First-principles data

Compound; Symmetry; Case; Functional; Isotropic hyperfine coupling constant for ⁹Be [MHz]; Axial hyperfine constant (A∥ − a_iso)/2 of the ⁹Be nucleus [MHz]; ⁹Be nuclear quadrupolar coupling constant CQ [MHz]; Atomic spin population (Voronoi partitioning) [electrons]
h-boron nitride; P63/mmc; beryllium on the boron site complexed with silicon on the boron site, at the measured lattice, charge +1, spin 1/2, about C1 symmetry, nucleus: Be with 3 N at 1.55 to 1.58 Å, part of the defect, 1.58 Å from the atom with the most spin; DD-PBE0 on HSE06 geometries; 3.90; -1.05; 2.38; 0.001